{"formula": "NaAlSi2N4", "sg": "#82", "xc": "HSE", "calculated bandgap [eV]": 4.32}
{"formula": "AsSe2", "sg": "P21", "xc": "G₀W₀@r²SCAN (with r²SCAN's spin-orbit coupling added)", "calculated direct bandgap Eg,dir (G0W0 with SOC) [eV]": 1.58, "calculated difference between the direct and fundamental band gaps (G0W0+SOC) [eV]": 0.05}
{"formula": "KNaS", "sg": "#62", "xc": "r²SCAN+rVV10", "formation energy per atom [eV per atom]": -1.31}
{"formula": "Zr4TiN5", "sg": "R-3m", "xc": "r²SCAN", "calculated density [g cm⁻³]": 6.94, "energy above the lowest-energy combination of other phases [meV per atom]": 43, "cohesive energy [eV per atom]": 7.05, "density of states at the Fermi level [per eV per atom]": 0.35}
{"formula": "As2S3O12(001) surface", "sg": "#14", "xc": "r²SCAN+rVV10", "ionization energy [eV]": 8.79}
{"formula": "La3PtSi2", "sg": "#62", "xc": "GGA-PBEsol", "bulk elastic modulus [GPa]": 62}
{"formula": "Zr4GeSb7(001) surface", "sg": "#6", "xc": "r²SCAN", "E_surf [J m⁻²]": 0.91}
{"formula": "Sn3Se4", "sg": "#166", "xc": "r²SCAN+rVV10", "calculated density [g cm⁻³]": 6.08, "energy above the lowest-energy combination of other phases [meV per atom]": 38, "cohesive energy [eV per atom]": 3.45, "density of states at the Fermi level [per eV per atom]": 0.33}